DFT results

A (11-20)-oriented surface of RbAlPH (P63mc, #186) (5.9 Å thin film) was studied in HSE03, where its computed minimum direct band gap equals 1.662 eV.
A (111)-oriented surface of PuGe3 (Pm-3m, #221) (4.8 Å thin film) was studied in PBEsol+D3(BJ) (remark: not the ground state), where its electron spin polarization in an energy window around EF equals 75.39 % and its maximum atom-resolved spin moment equals 4.981 Bohr magnetons.
Within PBEsol, a Sc dopant on a Nb site in Nb2Zn3Ga (R-3m, #166) (1 in every 8 substituted) is found to have an average DOS within approximately ±0.4 eV of the Fermi level of 0.501 states/eV per atom.
Cd3CoO4 (Pm-3m, #221) was studied in PBEsol (remark: not the ground state), where its magnetization M equals 0.38 μB per atom.